Calculated properties

C2 Ge1 O4 (C2/c) by r2SCAN+rVV10 → ρ 2.981 g cm⁻³, average distance from each atom to its closest neighbor 1.355 Å, lattice angle β of the conventional cell 125.9 degrees, mean bond length between the Ge site and its 4 nearest neighbours 2.111 Å